First-principles data

CaBiS2Br (C2/m), (010)-plane biaxial strain: +3%, cell clamped out of plane | r2SCAN | energy difference ΔE with respect to the unstrained lattice: 9.371 meV/atom | ⟨σ∥⟩ (tension positive): 1.618 GPa
CaMg2P2 (P-3m1), -3.6% uniaxial strain along [0001] | r2SCAN | energy difference ΔE with respect to the unstrained lattice: 8.727 meV/atom | uniaxial stress (tension positive): -3.554 GPa
Na2LiRhH6 (P-3m1), -0.8% (0001) biaxial strain | AM05 | energy difference ΔE with respect to the unstrained lattice: 0.420 meV/atom | ⟨σ∥⟩ (tension positive): -0.488 GPa
BeZnO2 (I-42d), (100)-plane biaxial strain: +1.5%, cell clamped out of plane | PET-OMAD-S+D3(BJ) (machine-learned potential) | energy difference ΔE with respect to the unstrained lattice: 4.650 meV/atom | ⟨σ∥⟩ (tension positive): 5.451 GPa
Pb6CdSTe6 (R3m), +0.75% (0001) biaxial strain | GFN1-xTB (tight binding) | energy difference ΔE with respect to the unstrained lattice: 0.708 meV/atom | ⟨σ∥⟩ (tension positive): 0.513 GPa
In2Al4P3Sb3 (P3m1), -1% biaxial strain in the (11-20) plane | BEEF-vdW | energy difference ΔE with respect to the unstrained lattice: 1.909 meV/atom | ⟨σ∥⟩ (tension positive): -1.130 GPa
ordered Hg0.5Mg0.5Se0.75Te0.25 (P-4m2), +0.8% (100) biaxial strain | LDA | energy difference ΔE with respect to the unstrained lattice: 0.803 meV/atom | ⟨σ∥⟩ (tension positive): 0.580 GPa
Ba5P4 (Cmce), +3% (001) biaxial strain | PBEsol | energy difference ΔE with respect to the unstrained lattice: 13.25 meV/atom | ⟨σ∥⟩ (tension positive): 2.169 GPa
pyrite-type magnesium dioxide, -1.5% (001) biaxial strain | PBEsol+D3(BJ) | energy difference ΔE with respect to the unstrained lattice: 4.060 meV/atom | ⟨σ∥⟩ (tension positive): -4.799 GPa
ordered Mg0.2Cd0.4Zn0.4O (R3m), -2% (10-10) biaxial strain | r²SCAN+rVV10 | energy difference ΔE with respect to the unstrained lattice: 5.501 meV/atom | ⟨σ∥⟩ (tension positive): -3.257 GPa
cubic BAs (F-43m), +1.12% shear strain between [110] and [001] | r2SCAN | energy difference ΔE with respect to the unstrained lattice: 0.845 meV/atom | shearing stress: 1.763 GPa
A15 Ta3Au, -0.5% (001) biaxial strain | EAM (force field) | energy difference ΔE with respect to the unstrained lattice: 0.919 meV/atom | ⟨σ∥⟩ (tension positive): -1.563 GPa
zinc-blende MgSe (F-43m), +1.2% biaxial strain in the (111) plane | PET-OMAD-S (machine-learned potential) | energy difference ΔE with respect to the unstrained lattice: 1.491 meV/atom | ⟨σ∥⟩ (tension positive): 0.754 GPa
CdCN2 (R-3m), -1.5% uniaxial strain along [11-20] | r²SCAN+rVV10 | energy difference ΔE with respect to the unstrained lattice: 0.790 meV/atom | uniaxial stress (tension positive): -1.298 GPa
Na2TaBiO6 (R3), -1.6% biaxial strain in the (0001) plane | PET-OMat-S (machine-learned potential) | energy difference ΔE with respect to the unstrained lattice: 4.036 meV/atom | ⟨σ∥⟩ (tension positive): -3.336 GPa
ordered In0.8Ga0.2P0.6Sb0.4 (R3m), +1.6% (11-20) biaxial strain | HSE06 | energy difference ΔE with respect to the unstrained lattice: 4.695 meV/atom | ⟨σ∥⟩ (tension positive): 1.778 GPa
CuZnAs (P63mc), +2.4% (11-20) biaxial strain | HSE12s | energy difference ΔE with respect to the unstrained lattice: 7.103 meV/atom | ⟨σ∥⟩ (tension positive): 2.410 GPa
Ba3SrTa2O9 (P-3m1), +1.2% (10-10) biaxial strain | PET-OMat-S (machine-learned potential) | energy difference ΔE with respect to the unstrained lattice: 2.229 meV/atom | ⟨σ∥⟩ (tension positive): 1.811 GPa
FrLiHgS2 (I-4m2), [110]–[001] shear strain: +2.25% | MS-B86bl | energy difference ΔE with respect to the unstrained lattice: 0.341 meV/atom | shearing stress: 0.207 GPa
HP-bismuth sesquioxide (P31c), +0.8% (0001) biaxial strain | PET-OMat-S (machine-learned potential) | energy difference ΔE with respect to the unstrained lattice: 0.534 meV/atom | ⟨σ∥⟩ (tension positive): 0.623 GPa
K3InI4 (I4/mmm), +3% uniaxial strain along [100], other dimensions held | LDA | energy difference ΔE with respect to the unstrained lattice: 4.298 meV/atom | uniaxial stress (tension positive): 1.081 GPa
BaMgS2O8 (R-3), +1.2% (10-10) biaxial strain | PBEsol | energy difference ΔE with respect to the unstrained lattice: 1.148 meV/atom | ⟨σ∥⟩ (tension positive): 1.194 GPa
ordered Mg0.25Cd0.25Zn0.5S (I-42m), uniaxial strain ε = -1.5% along [110] | r2SCAN | energy difference ΔE with respect to the unstrained lattice: 1.153 meV/atom | uniaxial stress (tension positive): -1.143 GPa
Mg2GeO4 (Fd-3m), +3% uniaxial strain along [001], other dimensions held | PET-OMAD-S (machine-learned potential) | energy difference ΔE with respect to the unstrained lattice: 7.469 meV/atom | uniaxial stress (tension positive): 7.516 GPa